Computed values

Task: estimate the r2SCAN meta-GGA result for monoclinic Pt$_{4}$Cu$_{3}$Ga$_{2}$ (C2/m).
Answer: Ga 4p orbital occupancy per atom 2.4 and normalized first moment of the occupied Ga 4p projected density of states about E$_{F}$ -4.71 eV

Q: What does r2SCAN+rVV10 give for acetamide (C$_{2}$H$_{5}$NO) (R3c)?
A: The C 2p orbital occupancy per atom is 2.5, the occupied C 2p band center relative to the valence band maximum is -4.44 eV, the H 1s orbital occupancy per atom is 0.6, the occupied H 1s band center relative to the valence band maximum is -5.15 eV, the O 2p orbital occupancy per atom is 4.7 and the occupied O 2p band center relative to the valence band maximum is -2.43 eV.

Q: What does r2SCAN+rVV10 give for monoclinic C$_{13}$H$_{13}$Cl$_{2}$NO (P2$_{1}$)?
A: The C 2p orbital occupancy per atom is 2.8, the occupied C 2p band center relative to the valence band maximum is -4.74 eV, the H 1s orbital occupancy per atom is 0.7, the occupied H 1s band center relative to the valence band maximum is -5.14 eV, the O 2p orbital occupancy per atom is 4.3 and the occupied O 2p band center relative to the valence band maximum is -3.87 eV.

Task: estimate the r2SCAN meta-GGA result for orthorhombic Li$_{3}$GaGeO$_{5}$ (Pna2$_{1}$).
Answer: Ga 4s orbital occupancy per atom 0.5, occupied Ga 4s band center relative to the valence band maximum -5.47 eV, Ga 4p orbital occupancy per atom 0.8, occupied Ga 4p band center relative to the valence band maximum -3.30 eV, Ge 4s orbital occupancy per atom 0.6 and occupied Ge 4s band center relative to the valence band maximum -6.79 eV

Task: estimate the r2SCAN+rVV10 result for C6H18F4GeP2 (P21/c).
Answer: Ge 4s orbital occupancy per atom 0.8, occupied Ge 4s band center relative to the valence band maximum -7.25 eV, Ge 4p orbital occupancy per atom 1.2, occupied Ge 4p band center relative to the valence band maximum -3.82 eV, C 2p orbital occupancy per atom 3.5 and occupied C 2p band center relative to the valence band maximum -3.94 eV

Task: estimate the r2SCAN+rVV10 result for K2La2S6U (C2/m).
Answer: K 3p orbital occupancy per atom 6.0, occupied K 3p band center relative to the valence band maximum -13.85 eV, La 5d orbital occupancy per atom 1.7, La 4f orbital occupancy per atom 0.2, occupied La 4f band center relative to the valence band maximum -2.01 eV and U 6d orbital occupancy per atom 2.3

Task: estimate the r2SCAN meta-GGA result for orthorhombic Mg$_{6}$Pd$_{5}$Cu (Immm).
Answer: Pd 4d orbital occupancy per atom 9.7, normalized first moment of the occupied Pd 4d projected density of states about E$_{F}$ -3.22 eV, Cu 3d orbital occupancy per atom 9.9 and normalized first moment of the occupied Cu 3d projected density of states about E$_{F}$ -3.08 eV

Q: What does r2SCAN meta-GGA give for monoclinic IrSbSe (P2$_{1}$/c)?
A: The Se 4p orbital occupancy per atom is 4.4 and the occupied Se 4p band center relative to the valence band maximum is -4.34 eV.

Q: What does r2SCAN+U give for orthorhombic SrLaMnO$_{4}$ (Cmcm)?
A: The O 2p orbital occupancy per atom is 5.0 and the normalized first moment of the occupied O 2p projected density of states about E$_{F}$ is -3.66 eV.

Task: estimate the r2SCAN+rVV10 result for rhombohedral BaSrRhGa (R3m).
Answer: Ga 4p orbital occupancy per atom 2.4 and normalized first moment of the occupied Ga 4p projected density of states about E$_{F}$ -2.41 eV

Q: What does r2SCAN meta-GGA give for Na2Zn(SO4)2·4H2O (P21/c)?
A: The O 2p orbital occupancy per atom is 5.0 and the occupied O 2p band center relative to the valence band maximum is -3.05 eV.

Q: What does r2SCAN meta-GGA give for BiIr4S8 (C2/m)?
A: The Bi 6s orbital occupancy per atom is 2.0, the normalized first moment of the occupied Bi 6s projected density of states about E$_{F}$ is -10.90 eV, the Bi 6p orbital occupancy per atom is 2.5, the normalized first moment of the occupied Bi 6p projected density of states about E$_{F}$ is -3.33 eV, the Ir 5d orbital occupancy per atom is 7.5 and the normalized first moment of the occupied Ir 5d projected density of states about E$_{F}$ is -3.57 eV.

Task: estimate the r2SCAN meta-GGA result for orthorhombic K$_{2}$La(NO$_{3}$)$_{5}$·2H$_{2}$O (Fdd2).
Answer: K 3p orbital occupancy per atom 6.0, occupied K 3p band center relative to the valence band maximum -10.96 eV, La 5d orbital occupancy per atom 1.1, occupied La 5d band center relative to the valence band maximum -3.53 eV, La 4f orbital occupancy per atom 0.2 and occupied La 4f band center relative to the valence band maximum -1.70 eV

Q: What does r2SCAN meta-GGA give for orthorhombic Rh$_{2}$GeSb (Pmc2$_{1}$)?
A: The Rh 4d orbital occupancy per atom is 8.4, the normalized first moment of the occupied Rh 4d projected density of states about E$_{F}$ is -2.88 eV, the Ge 4s orbital occupancy per atom is 1.5, the normalized first moment of the occupied Ge 4s projected density of states about E$_{F}$ is -8.96 eV, the Ge 4p orbital occupancy per atom is 2.6 and the normalized first moment of the occupied Ge 4p projected density of states about E$_{F}$ is -3.75 eV.

Q: What does r2SCAN+rVV10 give for triclinic C$_{14}$H$_{14}$Fe$_{2}$O$_{8}$Se (P$\bar{1}$)?
A: The O 2p orbital occupancy per atom is 4.4, the occupied O 2p band center relative to the valence band maximum is -5.89 eV, the Se 4p orbital occupancy per atom is 4.1 and the occupied Se 4p band center relative to the valence band maximum is -2.33 eV.

Q: What does r2SCAN meta-GGA give for orthorhombic Y$_{3}$Ru$_{2}$Ge$_{7}$ (Cmmm)?
A: The Ge 4p orbital occupancy per atom is 2.7 and the normalized first moment of the occupied Ge 4p projected density of states about E$_{F}$ is -3.30 eV.